Computed values

| formula | space group | case | method | remark | site-exchange energy for two neighboring atoms [eV] |
|---|---|---|---|---|---|
| tetragonal Y₂Au₂Pb | P4₂/mnm | Au–Pb exchange defect, charge: 0 | r²SCAN | - | 1.13 |
| BaIr2O6 | P-31m | Ba and Ir on each other's sites, charge: 0 | r²SCAN | ends as another defect, in which an exchanged atom lies far from the site that it was given | 5.27 |
| LaCuSe2 | P21/c | Cu and La on each other's sites, charge: 0 | r²SCAN | ends as another defect, in which an exchanged atom lies far from the site that it was given | 3.67 |
| cubic TmRh₃C | Pm-3m | Rh–Tm exchange defect, charge: 0 | r²SCAN | ends as another defect, in which an exchanged atom lies far from the site that it was given | 4.88 |
| rhombohedral ordered In₀.₅Al₀.₅As | R3m | Al–In exchange defect, charge: 0 | r2SCAN+rVV10 | - | -0.24 |
| orthorhombic TiCoAs | Pnma | Co–Ti exchange defect, charge: 0 | r²SCAN | - | 2.87 |
| wurtzite-derived Mg₂PN₃ | - | N–P exchange defect, charge: 0 | r²SCAN | - | 9.57 |
| trigonal BaBiNbO₆ | P-31c | Bi–Nb exchange defect, charge: 0 | r²SCAN | - | -0.49 |
| cubic strontium dinitrate (Sr(NO₃)₂) | Pa-3 | N–O exchange defect, charge: 0 | r²SCAN | - | 7.24 |
| Ba3Fe3NbSi2O14 | P321 | Fe and Si on each other's sites, charge: 0 | r2SCAN+U | - | 0.67 |
| damiaoite (PtIn₂) | - | In–Pt exchange defect, charge: 0 | r²SCAN | - | 2.59 |
| tetragonal ordered Mg₀.₂₅Hg₀.₅Cd₀.₂₅Te | I-42m | Hg–Mg exchange defect, charge: 0 | r2SCAN+rVV10 | - | -0.04 |
| anti-CdI2-type Ti2O | P-3m1 | O and Ti on each other's sites, charge: 0 | r²SCAN | ends as another defect, in which an exchanged atom lies far from the site that it was given | 7.71 |
| orthorhombic Y₂Ge₅ | Pmmn | Ge–Y exchange defect, charge: 0 | r²SCAN | - | 2.28 |
| orthorhombic ZnInAlO₄ | Cmcm | Al–Zn exchange defect, charge: 0 | r²SCAN | - | 0.79 |
| sarcopside-type trinickel bis(orthophosphate) | - | O–P exchange defect, charge: 0 | r2SCAN+U | ends as another defect, in which an exchanged atom lies far from the site that it was given | 11.99 |